Computed values

orthorhombic GeSi₂ (Imm2, No. 44), (100) facet, hydrogen-terminated film, 7.8 Å thick; r²SCAN; VBM depth below vacuum: 4.77 eV
W₃S₅Te, neutral V_W (next to 5 S and 1 Te) in a sheet, periodic cell with 27 atoms; PBE (remark: doubtful); VBM depth below vacuum: 4.84 eV
monoclinic Sc₂AlIn₃N₆ (C2/m, No. 12), (010) facet, 14.3 Å thick film; LDA; VBM depth below vacuum: 4.27 eV
orthorhombic HfO₂ (Pca2₁, No. 29), (100) facet, 7.8 Å thick film; HSE06@PBE; VBM depth below vacuum: 8.45 eV
2H-SnS₂, free-standing 2D crystal, 1L nanosheet; LDA; VBM depth below vacuum: 6.91 eV [expt.: SnS2 (P-3m1): ionisation energy = 6.44 eV (single crystal, 300 K, slight surface contamination, possible band bending, XPS)]
α-Al₂O₃, (101̄1) facet, 9.9 Å thick film; PBEsol; VBM depth below vacuum: 7.15 eV
trigonal CdZnSSe (P3m1, No. 156), (112̄0) facet, 4.1 Å thick film; PBE0@PBE; VBM depth below vacuum: 7.24 eV
trigonal SnSi₂Ge₃ (P3m1, No. 156), (112̄0) facet, hydrogen-terminated film, 8.1 Å thick; PBE; VBM depth below vacuum: 4.44 eV
orthorhombic Pb₃SSe₂ (Immm, No. 71), (001) facet, 19.2 Å thick film; HSE06; VBM depth below vacuum: 4.83 eV
cubic Li₃Sb (Fm3̄m, No. 225), (110) facet, 9.2 Å thick film; PBE; VBM depth below vacuum: 3.74 eV [expt.: Li3Sb (α, Na3As type, P63/mmc): ionisation energy = 3.9 eV (photoemissive threshold)]
Sn₃GeN₂Br₂, free-standing 2D crystal; HSEsol (remark: doubtful); VBM depth below vacuum: 5.84 eV
wurtzite BP, (101̄0) facet, 8.3 Å thick film; r²SCAN; VBM depth below vacuum: 5.32 eV